Simulation summary

With r2SCAN meta-GGA, we obtain for a (221) slab of Ir$_{5}$Nb$_{3}$ (Cmmm, #65) a surface energy per unit area of 2.44 J/m^2.
Calculations on Cs$_{3}$HSe$_{2}$ (P2$_{1}$/c, #14) with HSE06 hybrid DFT yield a calculated band gap of 2.51 eV.
Calculations on Ca$_{6}$HfO$_{8}$ (Fm-3m, #225) with HSE06 hybrid DFT yield an enthalpy of formation of -3.15 eV/atom.
Calculations on SiSn$_{3}$ (P-4m2, #115) (face: (0 0 1)) with a learned potential, on slabs that it relaxed and DFT didn't yield a weighted surface energy ⟨γ⟩ from the Wulff construction (slabs optimised with an ML potential, not with DFT) of 0.90 J/m^2, a Wulff area fraction of the main facet family from slabs relaxed with a machine-learning potential but not with DFT of 28 %, a Wulff shape flatness (MLIP-relaxed slabs, no DFT relaxation) of 1.04, an elongation of the equilibrium crystal shape from slabs relaxed with a machine-learned potential rather than DFT of 1, a Wulff particle sphericity Ψ (surface slabs relaxed by a machine-learning force field, not DFT) of 0.98 and a relative area of the {001} form in the equilibrium morphology (slabs optimised with a machine-learning force field, not by DFT) of 2 %.
With DFT-LDA, we obtain for inverse spinel magnesium thioindate (Imma, #74) a total magnetic moment per atom of 0.00 μB/atom.
Calculations on a (12-2) slab of NbPt$_{3}$ (P2$_{1}$/m, #11) with r2SCAN meta-GGA yield a surface energy per unit area of 2.15 J/m^2.
With r2SCAN meta-GGA, we obtain for AcIn$_{2}$Sr (Fm-3m, #225) a total magnetic moment per atom of 0.00 μB/atom.
With r2SCAN meta-GGA, we obtain for the (001) surface of Nd2Co2Ga (Immm) a surface energy per unit area of 0.79 J/m^2.
With r²SCAN+rVV10, we obtain for BaB2Se6 (Cmce) a total magnetic moment per atom of 0.00 μB/atom.
With DFT (PBEsol), we obtain for Pd$_{2}$Pt$_{3}$Sr (P6/mmm, #191) a total magnetic moment per atom of 0.00 μB/atom.
Calculations on the (100) surface of Cu2IrO5 (C2/c) with r2SCAN meta-GGA yield a work function φ of 6.06 eV.
With r2SCAN meta-GGA, we obtain for In$_{3}$La$_{2}$Pt$_{4}$ (Cmce, #64) a compression modulus of 115 GPa.
When TiSi2 (Fddd) is measured, the formation enthalpy is -0.62 eV/atom (298 K). With r²SCAN+rVV10, we obtain for C49 titanium disilicide (Cmcm, #63) an enthalpy of formation of -0.58 eV/atom.
With HSE06 hybrid DFT, we obtain for MgSb$_{2}$Se$_{4}$ (C2/m, #12) a calculated smallest valence-to-conduction band separation at the same k-point of 1.65 eV.
With r2SCAN meta-GGA, we obtain for Ti5VC5 (C2/m) a D$_{calc}$ of 4.92 g/cm^3, an E$_{hull}$ (compound itself excluded from the hull) of 75 meV atom⁻¹, a cohesive energy E$_{c}$ of 6.87 eV/atom and a Fermi-level density of states of 0.37 per eV per atom.
With DFT (PBEsol), we obtain for Nb$_{3}$NiSi$_{3}$ (C2/m, #12) a modulus of rigidity (G) of 104 GPa and an E of 267 GPa.
Calculations on a dilute Cr impurity in Hf$_{4}$InN (P2/m, #10) with DFT (PBEsol) yield a solution energy of Cr of 1.11 eV, an enthalpy of solution of Cr at saturation of 1.24 eV and a ΔV$_{rel}$(Cr) of -8.2 Å³.
Calculations on Al$_{2}$B$_{2}$Mn$_{3}$ (Cmmm, #65) with r2SCAN meta-GGA yield a lowest antisite pair formation energy of 1.28 eV.
Calculations on Be$_{4}$Ni$_{5}$Zn (P4/mmm, #123) with r2SCAN meta-GGA yield a volume of 9.2 Å3/atom.
Calculations on Mn2Al (I4/mmm) with r2SCAN meta-GGA yield a maximum local magnetic moment of 3.13 μ_B, a magnetization of 0.00 T, a magnitude of the spin polarisation P at the Fermi energy of 0.00 % and an energy by which FM order is favored over the best competing order of -41 meV per magnetic atom.
With r2SCAN meta-GGA, we obtain for Ba$_{2}$O$_{3}$Zn (C2/c, #15) a D$_{calc}$ of 6.17 g/cm^3, an E$_{hull}$ (compound itself excluded from the hull) of -28 meV atom⁻¹ and a cohesive energy E$_{c}$ of 4.80 eV/atom.
Calculations on Gd$_{5}$Sb$_{3}$ (P6$_{3}$/mcm, #193) with r²SCAN+rVV10 yield a Wulff shape elongation of 1, a flatness of the Wulff construction of 1.133, a surface area fraction of the dominant form on the equilibrium crystal shape of 29 %, an area-averaged γ of the equilibrium crystal shape (ECS) of 1.03 J/m^2, an E$_{form}$ (5 nm NP) of -0.890 eV/atom and a sphericity of the equilibrium crystal shape of 0.96.
Calculations on Cl$_{\mathrm{i}}$ in yttrium heptatantalate (P-6c2, #188) with r²SCAN, against HSE06's band edges yield a donor ionization energy ΔE$_{D}$ from the conduction band edge of 2.83 eV, a depth of the deepest CTL from the closest band edge of 1.96 eV and an acceptor ionisation energy (E$_{A}$ − E$_{V}$) of 1.96 eV.
Calculations on a (110) slab of Cr$_{3}$NNb$_{3}$ (Fd-3m, #227) with r2SCAN meta-GGA yield a surface energy per unit area of 2.58 J/m^2.